1. glassy Ta$_3$N$_5$, one He atom, at one cell's bottleneck, in a ring of 5 Ta and 5 N atoms, centred 1.65 Å from the nearest atom of the undisturbed glass, closest contact He to Ta 2.02 Å, at the transition state: r2SCAN+rVV10 (remark: a learned potential made the glass; bonds of the glass change) Bader charge of He -0.06 e, largest displacement of an atom of the glass 0.39 Å, strain energy of the glass 0.36 eV
2. NbAl3 (space group I4/mmm), interstitial He, most stable site, He next to 5 Al: DFT (r2SCAN) Bader charge of He -0.27 e, Bader volume of He 4.5 Å³
3. Al (space group Fm-3m), interstitial He, another low site, He next to 4 Al, 1.72 Å from the nearest ideal Al site: DFT (r2SCAN) Bader charge of He -0.20 e, Bader volume of He 5.5 Å³
4. one helium atom introduced into the amorphous MoN structure, in one cell, at the highest saddle of the easiest endless path, with nearby atoms Mo 1.77, N 1.93, Mo 2.24 Å away: DFT (r2SCAN) (remark: a learned potential made the glass) Bader charge of He -0.07 e, rough partial volume of He 6.6 Å³, largest displacement of a host atom (one of Mo) 1.03 Å